| Crystal | Space group | Case | Method | Transverse strain ε$_⊥$ orthogonal to [010] and the load under an applied tensile strain of 1% [%] | Transverse strain ε$_⊥$ orthogonal to [010] and the load under an applied tensile strain of 2.5% [%] | Transverse strain ε$_⊥$ orthogonal to [010] and the load under an applied tensile strain of 5% [%] | Transverse strain ε$_⊥$ orthogonal to [010] and the load under an applied tensile strain of 7.5% [%] | Transverse strain ε$_⊥$ orthogonal to [010] and the load under an applied tensile strain of 10% [%] | Transverse strain ε$_⊥$ orthogonal to [010] and the load under an applied tensile strain of 12.5% [%] |
|---|---|---|---|---|---|---|---|---|---|
| MoSi$_2$ | I4/mmm | C11b structure, [100] tension at a constant hydrostatic pressure of 4 GPa, other stress components relaxed, stress and strain relative to the hydrostatic state | r²SCAN | -0.1 | -0.3 | -0.6 | -0.9 | -1.2 | -1.4 |